Computed values

formula; system; method; remark; infrared intensity (per cell, field normal to the surface) [km/mol]
otherwise hydrogen-terminated Si(111) surface; band of the Si-H stretch of SiH3 bonded to Si (one mode per cell) at the reacting site after the step Si2H6(g) → Si2H5* + H* (at two neighbouring top atoms (bare Si and bare Si)), cell covering 1.2 square nanometres; rev-vdW-DF2; "not checked against measurements; the product may have lower forms"; 28
hydroxylated (101) face of α-cristobalite SiO₂ with 4.9 OH nm⁻² present as single silanols; "band of the bend of OH bonded to Si (mixed with the Si-O stretch of OH bonded to Si; motion of the slab's own bonds; the 2nd highest in wavenumber of 3 such; one mode per cell) at the reacting site after the step Hf-O-H* + ZnEt2 → Hf-O-ZnEt* + C2H6 (earlier: HfCl4 binds at O-H and loses Cl as HCl, then H2O replaces the grafted group's Cl with OH, releasing HCl (three times)), cell covering 1.6 square nanometres"; r2SCAN+rVV10; "not checked against measurements; the product may have lower forms"; 0.0
amorphous InGaZnO4 with 6.9 OH per nm²; band of the Si-O stretch of O bonded to Ga and Si (one mode per cell) at the reacting site before the step O-SiH2(NEt2)* + H2O → O-SiH2(OH)* + HNEt2 (earlier: SiH2(NEt2)2 binds at O-H and loses NEt2 as HNEt2), 1.2 nm² cell; r2SCAN+rVV10; "not checked against measurements; one small patch, and a learned potential made the glass"; 17
Ru(0001), with a quarter layer of O in hcp hollows (2×2); band of the antisymmetric Pt-C stretch of CH3 bonded to Pt (one mode per cell) at the reacting site after the step Pt(MeCp)Me3 → Pt(MeCp)Me2* + Me*, 1.0 nm² cell; r2SCAN+rVV10; "not checked against measurements; the product may have lower forms"; 0.2
bare m-HfO₂(1̄11); "band of the rock of CH3 bonded to Si (the 3rd highest in wavenumber of 3 such; one mode per cell) at the reacting site after the step SiMe3(NMe2) → SiMe3* + NMe2*, cell covering 1.3 square nanometres"; r2SCAN+rVV10; "not checked against measurements; the product may have lower forms"; 0.1
β-Si₃N₄(0001) surface terminated with 6.0 NH₂ and 6.0 NH per nm²; "band of the scissor of NH2 bonded to Hf and Si (mixed with the scissor of NH2 bonded to Hf; 4 modes per cell) at the reacting site before the step N-HfCl2(NH2)* + NH3 → N-HfCl(NH2)2* + HCl (earlier: HfCl4 binds at N-H and loses Cl as HCl, then NH3 replaces the grafted group's Cl with NH2, releasing HCl), cell covering 1.5 square nanometres"; r2SCAN+rVV10; not checked against measurements; 35
W(110), with half a layer of O in threefold hollows (2×1); "band of the antisymmetric W-O stretch of O bonded to three W (the lower in wavenumber of 2 such; 8 modes per cell), 1.1 nm² cell"; r2SCAN+rVV10; not checked against measurements; 4.1
pristine Cu(111); band of the antisymmetric Cu-O stretch of O bonded to three Cu (2 modes per cell) at the reacting site after the step MoO2Cl2 → MoOCl2* + O*, cell covering 0.9 square nanometres; rev-vdW-DF2; "not checked against measurements; the product may have lower forms"; 0.0
(OH + H)/AlN(101̄0) at full coverage (one OH atop each surface Al, one H atop each surface N); band of the bend of OH bonded to Al (2 modes per cell) at the reacting site after the step O-H* + HfCl4 → O-HfCl3* + HCl, cell covering 0.9 square nanometres; HSE06-D3(BJ); "not checked against measurements; this method's intensities are noisy here, and weak ones by twofold or more; the product may have lower forms"; 12